Nb4Ru5Ag [C2/m] by HSE06 (remark: doubtful: it includes the strain energy of another functional's geometry) → enthalpy of formation -0.24 eV/atom
Mg2SiS4 [P-3m1] by vdW-DF2 (remark: doubtful: it includes the strain energy of another functional's geometry) → enthalpy of formation -1.31 eV/atom
SnPb5O8 [P-1] by LAK (remark: doubtful: it includes the strain energy of another functional's geometry) → enthalpy of formation -1.47 eV/atom
HfNbN [P4/nmm] by PET-OMat-S (machine-learned potential) → enthalpy of formation -1.16 eV/atom
AuAg8 [I4/mmm] by r2SCAN → enthalpy of formation -0.03 eV/atom
Mg3NbIr4 [I4/mmm] by r2SCAN → enthalpy of formation -0.54 eV/atom
Cu7Al [I4/mmm] by vdW-DF (remark: doubtful: it includes the strain energy of another functional's geometry) → enthalpy of formation -0.04 eV/atom
InGa2BP4 [P-42m] by r2SCAN → enthalpy of formation -0.28 eV/atom
Bi3InSe6 [R-3m], R-3m site ordering, fraction of unlike pairs = 17% by r2SCAN+D3(BJ) → enthalpy of formation -0.49 eV/atom
Ti6Tl2O [Fm-3m] by SevenNet-0 (machine-learned potential) → enthalpy of formation -0.61 eV/atom
Hf2CrSi6 [C222] by BEEF-vdW → enthalpy of formation -0.34 eV/atom
Ag8CuBi3 [P3m1] by PBEsol → enthalpy of formation 0.21 eV/atom
Ba3Lu2Se6 [I4/mmm] by vdW-DF-C09 → enthalpy of formation -2.04 eV/atom
Sr2SO [Pmma] by r2SCAN → enthalpy of formation -2.49 eV/atom
Pb3SiO [Pm-3m] by HSE06 (remark: doubtful: it includes the strain energy of another functional's geometry) → enthalpy of formation 0.05 eV/atom
Ta2Mn3Co [R-3m] by LDA (remark: doubtful: it includes the strain energy of another functional's geometry) → enthalpy of formation -0.29 eV/atom
TiCr5Al2 [P-4m2] by r2SCAN → enthalpy of formation 0.11 eV/atom
Ti2Si2O7 [C2/m] by vdW-DF-cx (remark: doubtful: it includes the strain energy of another functional's geometry) → enthalpy of formation -2.87 eV/atom
LiGaCl3Br [P1] by PBEsol → enthalpy of formation -1.37 eV/atom
V4Pd [Fmmm] by LDA (remark: doubtful: it includes the strain energy of another functional's geometry) → enthalpy of formation -0.07 eV/atom
NbCo2Sb [Fm-3m] by RPA@PBEsol (remark: doubtful: it includes the strain energy of another functional's geometry) → enthalpy of formation 0.01 eV/atom
Ga2Al3BN6 [R3] by RPA@r2SCAN (remark: doubtful: it includes the strain energy of another functional's geometry) → enthalpy of formation -1.10 eV/atom
Hg5S2Se2Te [C2/m] by AM05 (remark: doubtful: it includes the strain energy of another functional's geometry) → enthalpy of formation -0.28 eV/atom
Sr5Ga5Si [P-6m2] by r2SCAN → enthalpy of formation -0.47 eV/atom